Calculated properties

HSE run on Ca5 O6 Sr1 (C2/m, #12) finished: formation energy per atom = -2.94 eV per atom
optB86b-vdW run on Rb2CN2 (rubidium carbodiimide) (C2/m, #12) finished: cell volume per atom = 20.3 A^3/atom
HSE06+D3(BJ) run on SiTe (silicon monotelluride) (Cmc21, #36), -3% biaxial strain parallel to (010) finished: lowest Γ-point phonon frequency excluding acoustic modes (imaginary reported as negative) = 62.84 cm^-1
r2SCAN+D3(BJ) run on As1 Ge1 Se1 (Pnna, #52), +3% biaxial strain parallel to (001) finished: strain-induced change in total energy = 13.17 meV per atom, mean in-plane normal stress in the tension-positive convention = 2.616 GPa
DSH run on Ag1 I6 K2 La1 (P-3m1, #164) finished: computed smallest direct gap = 4.819 eV
rVV10 run on As2 Ge1 Te4 (R-3m, #166), uniaxial [1-100] strain of -2.4% (remark: without LO-TO splitting) finished: maximum zone-center phonon frequency (no LO-TO splitting) = 183 cm^-1
HSE run on wurtsalt ZnZrN2 (P3m1, #156), +3% biaxial strain parallel to (0001) finished: computed bandgap energy = 3.22 eV
GGA-PBEsol run on NiAs-type IrSn, +1% biaxial strain parallel to (11-20) finished: electronic density of states near the Fermi level (within about 0.2 eV) = 0.384 states/eV per atom, average Fermi velocity = 7.927 10⁵ m/s, strain-induced change in total energy = 2.403 meV per atom, mean in-plane normal stress in the tension-positive convention = 1.896 GPa